Nb4P2S21 (C2); HSE06 hybrid DFT; calculated band gap: 2.17 eV